Simulation summary

Calculations on a vacuum-separated Hf0.5Zr0.5O2 (101) slab containing 8 cation planes and constructed from the non-centrosymmetric orthorhombic structure (space group Pca2_1) (polar axis c, Hf and Zr in alternate planes, with 1 × (O replaced by N on the positive face and H⁺ added on the negative face) per 37 Å² cell) with HSE06 on r²SCAN+rVV10 geometries (remark: not checked against measurements; the bare film is only metastable; sensitive to the arrangement of H) yield a Δ(E_vac − E_VBM) relative to the bare film (bulk VBM, mean of the two faces) of -0.28 eV.